First-principles data

r2SCAN run on TmSeO3F (P2_1/c), T = 300 K finished: phononic part of the thermal conductivity for heat flow along the crystallographic a axis = 3.5 W/(m·K), κL along b = 2.5 W/(m·K), lattice part of the thermal conductivity along c = 2.6 W/(m·K)
r2SCAN run on Sr2Ti4O9F2 (C2/m), at 300 K finished: lattice thermal conductivity κL = 2.5 W/(m·K), monoisotopic lattice thermal conductivity = 2.5 W/(m·K), lattice thermal conductivity κL for 100 nm grains = 2.2 W/(m·K), lattice thermal diffusivity = 0.96 mm²/s, heat capacity at constant volume (Cv) = 2.62 MJ/(m³ K), heat-capacity-weighted relative anharmonic linewidth (% of phonon frequency) = 4.6
r2SCAN+U run on NiBi2O6 (Pnnm), T = 300 K finished: lattice thermal conductivity κL = 13 W/(m·K), monoisotopic lattice thermal conductivity = 13 W/(m·K), lattice thermal conductivity κL for 100 nm grains = 6.8 W/(m·K), lattice thermal diffusivity = 5.3 mm²/s, heat capacity at constant volume (Cv) = 2.50 MJ/(m³ K), heat-capacity-weighted relative anharmonic linewidth (% of phonon frequency) = 1.1
r2SCAN run on RbSm2CuS4 (Cmcm), at 300 K finished: phononic part of the thermal conductivity for heat flow along the crystallographic a axis = 3.8 W/(m·K), κL along b = 2.1 W/(m·K), lattice part of the thermal conductivity along c = 2.2 W/(m·K)